Calculated properties

hybrid DFT (HSE06) run on MgSc2O(11-20) in R3m, 4.8 Å thick layer (remark: doubtful: it includes the strain energy of another functional's geometry) finished: surface energy = 1.16 J m-2
HSEsol run on Cu2SiSeTe2 in Cmc21 finished: computed lowest direct band-gap energy E_dir = 1.198 eV
optPBE-vdW run on FrZnBi(11-20) in P-6m2, 11.7 Å thick layer finished: VBM depth below vacuum = 3.53 eV
HISS run on PdCu(11-20) in R-3m, 9.4 Å thick layer (remark: doubtful: it includes the strain energy of another functional's geometry) finished: surface energy = 1.49 J m-2